We ran DFT (r2SCAN) on mercury zinc beryllium telluride (HgZn2Be3Te6) in Pmc2_1 and found that its shear modulus μ is 29 GPa and its Young's modulus of elasticity is 72 GPa.

We ran DFT (r2SCAN) on the (21-31) surface of YNi3Cu2 in P6/mmm (no spin) and found that its surface formation energy is 1.94 J m⁻².